Simulation summary

r2SCANh gives Pb4Sn2VSbO13 (P21, #4) a calculated band gap Eg of 2.52 eV.
HSE06 gives CsSbH (C2/m, #12) a calculated band gap Eg of 1.23 eV.